Simulation summary

formula; case; functional; remark; ⁷¹Ga quadrupolar coupling constant C_Q [MHz]
amorphous GaZnO_x (Ga/Zn = 2/1); "Ga atom (bonded to 5 O; 3.60 Å from the defect) at an O vacancy (charge 0; the missing O was bonded to 3 Ga; nearest metals Ga at 1.5 Å, Ga at 1.9 Å, Ga at 2.2 Å, Ga at 3.1 Å and Zn at 3.4 Å)"; HSE06 on r2SCAN geometries; "such values missed their lab check; a learned potential made the glass; includes a lasting rearrangement of the glass; the sign means little, as η is near 1"; 13.4
amorphous InGaO_x (In/Ga = 2/1); "Ga atom (bonded to 4 O; 3.23 Å from the defect) at an O vacancy with one H 2.6 Å away (charge -1; as H on metal; the missing O was bonded to 2 In and 1 Ga; the metals nearest to the vacant site are In at 1.4 Å, In at 1.9 Å, Ga at 2.2 Å, In at 3.4 Å and In at 3.4 Å)"; HSE06 on r2SCAN geometries; "such values missed their lab check; a learned potential made the glass; metals trap two of the electrons, and in HSE06 such forms are almost never as stable as charge +1"; 22.9